{"compound": "alpha-germanium selenide", "system": "Fe(i) center", "method": "HSE06", "remark": "this charge state isn't settled", "Fe–Se nearest-neighbour bond length for charge +2 [Å]": 2.42, "Fe–Ge nearest-neighbour bond length for charge +1 [Å]": 2.38, "Fe–Ge nearest-neighbour bond length for charge 0 [Å]": 2.37}
{"compound": "2H-tungsten diselenide", "system": "Fe(W) center", "method": "r2SCAN+rVV10", "Fe–Se nearest-neighbour bond length for charge -3 [Å]": 2.49, "off-center distance of the Fe dopant, charge state -3 [Å]": 0.02}